DFT results

scalar-relativistic r2SCAN run on pair of neutral Be and Nb atoms in vacuum, putative electronic ground state finished: HOMO energy at 0.1 Å = -4.35 eV, HOMO energy at 0.125 Å = -4.37 eV, HOMO energy at 0.15 Å = -4.39 eV, HOMO energy at 0.2 Å = -4.47 eV, HOMO energy at 0.25 Å = -4.48 eV, HOMO energy at 0.3 Å = -4.43 eV
scalar-relativistic r2SCAN run on pair of neutral Be and Zr atoms in vacuum, putative electronic ground state finished: HOMO energy at 0.35 Å = -3.61 eV, HOMO energy at 0.4 Å = -3.06 eV, HOMO energy at 0.45 Å = -4.18 eV, HOMO energy at 0.5 Å = -4.27 eV, HOMO energy at 0.6 Å = -4.63 eV, HOMO energy at 0.7 Å = -4.94 eV
scalar-relativistic r2SCAN run on pair of neutral Sr and Sb atoms in vacuum, putative electronic ground state finished: HOMO energy at 0.3 Å = -4.10 eV, HOMO energy at 0.35 Å = -3.46 eV, HOMO energy at 0.4 Å = -3.65 eV, HOMO energy at 0.45 Å = -3.71 eV, HOMO energy at 0.5 Å = -3.87 eV, HOMO energy at 0.6 Å = -3.69 eV
scalar-relativistic r2SCAN run on Li–Li pair (neutral atoms, isolated), putative electronic ground state finished: HOMO energy at 0.05 Å = -6.80 eV, HOMO energy at 0.07 Å = -6.91 eV, HOMO energy at 0.1 Å = -7.03 eV, HOMO energy at 0.125 Å = -7.46 eV, HOMO energy at 0.15 Å = -8.56 eV, HOMO energy at 0.2 Å = -7.87 eV
scalar-relativistic r2SCAN run on Sr–Sr pair (neutral atoms, isolated), putative electronic ground state finished: HOMO energy at 0.3 Å = -4.01 eV, HOMO energy at 0.35 Å = -6.21 eV, HOMO energy at 0.4 Å = -5.73 eV, HOMO energy at 0.45 Å = -5.23 eV, HOMO energy at 0.5 Å = -3.92 eV, HOMO energy at 0.6 Å = -3.54 eV
scalar-relativistic r2SCAN run on pair of neutral Co and Mo atoms in vacuum, putative electronic ground state finished: HOMO energy at 2 Å = -3.73 eV
scalar-relativistic r2SCAN run on pair of neutral B and Sb atoms in vacuum, putative electronic ground state finished: HOMO energy at 0.125 Å = -1.52 eV, HOMO energy at 0.15 Å = -5.79 eV, HOMO energy at 0.2 Å = -8.15 eV, HOMO energy at 0.25 Å = -7.94 eV, HOMO energy at 0.3 Å = -7.28 eV, HOMO energy at 0.35 Å = -6.82 eV
scalar-relativistic r2SCAN run on pair of neutral Zr and Cs atoms in vacuum, putative electronic ground state finished: HOMO energy at 0.35 Å = -4.22 eV, HOMO energy at 0.4 Å = -3.64 eV, HOMO energy at 0.45 Å = -3.70 eV, HOMO energy at 0.5 Å = -4.26 eV, HOMO energy at 0.6 Å = -2.83 eV, HOMO energy at 0.7 Å = -3.08 eV
scalar-relativistic r2SCAN run on an isolated pair of neutral Xe and Hg atoms, lowest electronic state found finished: HOMO energy at 0.9 Å = -3.00 eV, HOMO energy at 1 Å = -2.99 eV, HOMO energy at 1.1 Å = -3.14 eV, HOMO energy at 1.2 Å = -3.30 eV, HOMO energy at 1.3 Å = -3.44 eV, HOMO energy at 1.4 Å = -3.54 eV
scalar-relativistic r2SCAN run on an isolated pair of neutral O and Ar atoms, lowest electronic state found finished: HOMO energy at 0.1 Å = -3.08 eV, HOMO energy at 0.125 Å = -2.17 eV, HOMO energy at 0.15 Å = -1.75 eV, HOMO energy at 0.2 Å = -1.75 eV, HOMO energy at 0.25 Å = -2.08 eV, HOMO energy at 0.3 Å = -2.35 eV
scalar-relativistic r2SCAN run on pair of neutral He and W atoms in vacuum, putative electronic ground state finished: HOMO energy at 2.4 Å = -4.06 eV, HOMO energy at 2.6 Å = -4.14 eV, HOMO energy at 2.8 Å = -4.20 eV, HOMO energy at 3 Å = -4.24 eV
scalar-relativistic r2SCAN run on pair of neutral W and Hg atoms in vacuum, putative electronic ground state finished: HOMO energy at 2.8 Å = -4.32 eV
scalar-relativistic r2SCAN run on pair of neutral H and Br atoms in vacuum, putative electronic ground state finished: HOMO energy at 0.6 Å = -8.45 eV, HOMO energy at 0.7 Å = -8.27 eV, HOMO energy at 0.8 Å = -8.15 eV, HOMO energy at 0.9 Å = -8.07 eV, HOMO energy at 1 Å = -7.99 eV, HOMO energy at 1.1 Å = -7.93 eV
scalar-relativistic r2SCAN run on pair of neutral Li and Ne atoms in vacuum, putative electronic ground state finished: HOMO energy at 0.05 Å = -3.91 eV, HOMO energy at 0.07 Å = -4.25 eV, HOMO energy at 0.1 Å = -4.60 eV, HOMO energy at 0.125 Å = -4.63 eV, HOMO energy at 0.15 Å = -4.45 eV, HOMO energy at 0.2 Å = -4.01 eV
scalar-relativistic r2SCAN run on Sc–Sc pair (neutral atoms, isolated), putative electronic ground state finished: HOMO energy at 0.5 Å = -7.04 eV, HOMO energy at 0.6 Å = -7.96 eV, HOMO energy at 0.7 Å = -6.46 eV, HOMO energy at 0.8 Å = -4.89 eV, HOMO energy at 0.9 Å = -4.96 eV, HOMO energy at 1 Å = -4.19 eV
scalar-relativistic r2SCAN run on pair of neutral Li and In atoms in vacuum, putative electronic ground state finished: HOMO energy at 0.35 Å = -5.69 eV, HOMO energy at 0.4 Å = -5.78 eV, HOMO energy at 0.45 Å = -5.86 eV, HOMO energy at 0.5 Å = -5.91 eV, HOMO energy at 0.6 Å = -5.80 eV, HOMO energy at 0.7 Å = -5.43 eV